Computed values

[HSE06] trigonal ULa2O6 (space group P-3m1, #164): calculated minimum direct band gap = 3.591 eV